DFT results

Compound; Space group; System; Theory; Remark; Result
rhombohedral La₄Mg₃Ga intermetallic; R3̄m; -; PET-OMAD-S (machine-learned potential); -; ΔEf -0.27 eV atom⁻¹
Be2Cd2STe3; P-4m2; on the lattice of Be2Zn2STe3; DD-RSH-CAM; -; calculated Eg 2.07 eV
cubic MnIn intermetallic; Pm3̄m; -; r²SCAN; not the ground state; "theoretical density 7.785 g/cm³; average nearest-neighbour interatomic distance 2.865 Å; lattice constant a 3.308 Å; ⟨d⟩ from the In site to its 8 NNs 2.865 Å"
trigonal titanium tin platinum selenide TiSnPtSe₆; P3m1; (0001)-plane biaxial strain: +3.6%; r2SCAN+D3(BJ); -; "lattice constant a 3.838 Å; lattice constant c 16.88 Å; theoretical density 6.443 g/cm³; average nearest-neighbour interatomic distance 2.623 Å; d_min(Sn–first shell) 2.714 Å; longest center-to-vertex distance in the Sn coordination polyhedron 2.719 Å"
tetragonal hafnium titanium aluminum boride HfTi₂AlB; P4/mmm; -; BEEF-vdW; -; "density of states within about 0.2 eV of the Fermi energy 0.602 states/eV per atom; G_VRH 96.63 GPa; Young's modulus (Voigt–Reuss–Hill average) 232.3 GPa; elastic stiffness c11 297.8 GPa; elastic stiffness c12 48.91 GPa; elastic stiffness c13 37.14 GPa"
trigonal hafnium niobium vanadium nitride Hf₂Nb₂VN₅; P3m1; -; PBEsol; without LO-TO splitting; highest Γ-point phonon frequency 620 1/cm
trigonal hafnium tantalum niobium carbide Hf₃Ta₂NbC₆; P3̄m1; -; HSE06; doubtful: it includes the strain energy of another functional's geometry; ΔEf -0.93 eV atom⁻¹
K2HgTe; Fm-3m; -; PET-OMat-S+D3(BJ) (machine-learned potential); -; V/N 34.4 A^3/atom
monoclinic NbTaHf₂SiGe; C2/c; -; LDA; doubtful: it includes the strain energy of another functional's geometry; ΔEf -0.67 eV atom⁻¹
tetragonal In₃P₂As; I4̄m2; -; HSE06; -; calculated smallest direct gap 1.019 eV
spinel cadmium aluminum oxide; Fd3̄m; +1.5% shear, axes [110] and [001]; r²SCAN; without LO-TO splitting; highest Γ-point phonon frequency 790 1/cm
monoclinic SnZnCu₂Se₃S; Cm; -; PET-OMat-S (machine-learned potential); -; lowest zone-centre optic mode frequency (negative when imaginary) 58.54 1/cm
hexagonal Zr₃CN₂; P6̄2m; -; PBEsol; -; "lowest zone-centre optic mode frequency (negative when imaginary) 82.63 1/cm; phonon-induced electrical resistivity parallel to the basal plane at 300 K 101.6 μΩ·cm; ρph(300 K) along c 45.66 μΩ·cm; λ 1.116; electron MFP at 300 K 1.657 nm"
monoclinic vanadium tungsten germanide VWGe₄; C2/m; -; r²SCAN; -; ΔEf 0.01 eV atom⁻¹
hexagonal hafnium palladium germanide HfPdGe; P6̄m2; -; PET-OMat-S (machine-learned potential); -; V/N 17.1 A^3/atom
monoclinic rubidium yttrium scandium selenide Rb₂YScSe₄; P2/m; +1.2% [001] uniaxial strain; r²SCAN; -; low-frequency dielectric constant 13.1
orthorhombic TiSi₃C₄; Pmm2; (001)-plane biaxial strain: +1%; MS1; -; "elastic strain energy 2.320 meV atom⁻¹; mean in-plane stress (negative in compression) 3.392 GPa"
orthorhombic Mo₂GeSi₃; Amm2; -; r²SCAN; -; "density of states within about 0.2 eV of the Fermi energy 0.074 states/eV per atom; isotropically averaged Drude plasma energy 2.225 eV; ρ × λ (directional average) 61.78 10⁻¹⁶ Ω m²"
CsCoS2; Immm; -; MACE-MPA-0 (machine-learned potential); doubtful: it relaxed to a cell whose proportions differ from the given one's by over 8%; V/N 28.1 A^3/atom
SrMg3S4; Cmmm; -; GLLB-SC; -; orientationally averaged effective hole mass (harmonic average) 0.664 m_0
monoclinic Be₄Li₂NaKSb₄; C2/m; -; r²SCAN; doubtful: this method may have relaxed the cell to another structure than the given one; low-frequency dielectric constant 15.0
hexagonal ScSH; P6̄m2; -; r²SCAN; -; V/N 12.5 A^3/atom
trigonal ZnGeSb; P3̄m1; -; PET-OMAD-S (machine-learned potential); without LO-TO splitting; highest Γ-point phonon frequency 234 1/cm
trigonal SnMgSeO₆; P312; -; PBEsol; -; "G_VRH 59.65 GPa; Young's modulus (Voigt–Reuss–Hill average) 154.0 GPa; elastic stiffness c11 281.4 GPa; elastic stiffness c12 130.3 GPa; elastic stiffness c13 51.75 GPa"
orthorhombic Ca₂CuNiIn₄ intermetallic; Amm2; -; optB88-vdW; -; calculated Eg 0.00 eV
B2PBi; R3m; -; TASK; doubtful: the gap is so narrow that the bands may be crossed or inverted; calculated Eg 0.12 eV
orthorhombic strontium manganese oxide Sr₂MnO₃; Immm; -1% [010] uniaxial strain; rigid-ion Morse (force field); doubtful: it relaxed to a cell whose proportions differ from the given one's by over 8%; lowest zone-centre optic mode frequency (negative when imaginary) -82.90 1/cm
monoclinic cadmium magnesium zinc sulfide CdMgZnS₃; Cc; -; OFR2; -; orientationally averaged effective hole mass (harmonic average) 0.471 m_0
orthorhombic tin silicide SnSi₅; Imm2; -; r²SCAN; -; V/N 22.2 A^3/atom
hexagonal calcium nickel copper silicide CaNiCuSi; P6̄m2; -; rev-vdW-DF2; -; density of states within about 0.2 eV of the Fermi energy 0.483 states/eV per atom
orthorhombic WMoZr₂Ge₄Si₄; C222; -; PBEsol; -; V/N 15.5 A^3/atom
rhombohedral sodium aluminum sulfide NaAlS₂; R3̄m; -; mBEEF; -; orientationally averaged effective hole mass (harmonic average) 0.790 m_0